monoclinic LiN3 [C2/m]
functional: DD-r2SCANH
DD-r2SCANH minimum direct gap minus fundamental gap: 0.52 eV